We ran r2SCAN on Au2Pd5Ta in No. 139 and found that its states at the Fermi level per eV per atom of its element (Ta 5d) is 0.56, its states at the Fermi level per eV per atom of its element (Pd 4d) is 0.21 and its states at the Fermi level per eV per atom of its element (Au 5d) is 0.14.
When GaCoGe in No. 129 is calculated with r2SCAN, the states at the Fermi level per eV per atom of its element (Co 3d) is 0.46, the states at the Fermi level per eV per atom of its element (Ga 4s) is 0.022, the states at the Fermi level per eV per atom of its element (Ga 4p) is 0.16, the states at the Fermi level per eV per atom of its element (Ge 4s) is 0.026 and the states at the Fermi level per eV per atom of its element (Ge 4p) is 0.20.
When Sn10Ir4La5 in No. 127 is calculated with r2SCAN, the states at the Fermi level per eV per atom of its element (La 5d) is 0.53, the states at the Fermi level per eV per atom of its element (La 4f) is 0.098, the states at the Fermi level per eV per atom of its element (Ir 5d) is 0.46, the states at the Fermi level per eV per atom of its element (Sn 5s) is 0.035 and the states at the Fermi level per eV per atom of its element (Sn 5p) is 0.29.
When InTi3N in No. 63 is calculated with r2SCAN, the states at the Fermi level per eV per atom of its element (Ti 3d) is 0.98, the states at the Fermi level per eV per atom of its element (In 5s) is 0.019, the states at the Fermi level per eV per atom of its element (In 5p) is 0.17 and the states at the Fermi level per eV per atom of its element (N 2p) is 0.032.
We ran r2SCAN on NiCo3La2 in No. 166 and found that its states at the Fermi level per eV per atom of its element (La 5d) is 0.42, its states at the Fermi level per eV per atom of its element (La 4f) is 0.080, its states at the Fermi level per eV per atom of its element (Co 3d) is 0.50 and its states at the Fermi level per eV per atom of its element (Ni 3d) is 0.29.
When La2Pd9Sb3 in Cmcm is calculated with r2SCAN, the states at the Fermi level per eV per atom of its element (La 5d) is 0.53, the states at the Fermi level per eV per atom of its element (La 4f) is 0.055, the states at the Fermi level per eV per atom of its element (Pd 4d) is 0.28, the states at the Fermi level per eV per atom of its element (Sb 5s) is 0.059 and the states at the Fermi level per eV per atom of its element (Sb 5p) is 0.45.
When Zn8Pt2Ni in No. 71 is calculated with r2SCAN, the states at the Fermi level per eV per atom of its element (Ni 3d) is 0.45, the states at the Fermi level per eV per atom of its element (Pt 5d) is 0.15 and the states at the Fermi level per eV per atom of its element (Zn 3d) is 0.006.
When MgBa6Si2 in No. 71 is calculated with r2SCAN, the states at the Fermi level per eV per atom of its element (Ba 5d) is 0.34 and the states at the Fermi level per eV per atom of its element (Si 3p) is 0.12.